Calculated properties

Calculations on Li3SbNi2O6 (010) (space group C2/m, #12) (t_film = 4.5 Å) with r2SCAN meta-GGA yield a surface formation energy of 1.49 J/m^2.

With DFT-LDA, we obtain for a two-dimensional crystal of HfP2O6F2 (space group P-3m1, #164) (number of layers: 3) a conduction band minimum below the vacuum level of 3.42 eV.